DFT results

HISS run on interstitial hydrogen near the interfaces of Si3N4 with the two polar faces of GaN, interface 1: Ga-face GaN(0001)/Si3N4, 3.7 Å into GaN, coordination: 1 N (q = +1), 2 Ga (q = -1) (remark: one site in one model; shallow levels aren't counted; its depth differs with its charge) finished: stable defect charge at E_F − E_V = 0, with E_V that of GaN = 1 e, q (E_F at GaN CBM) = -1 e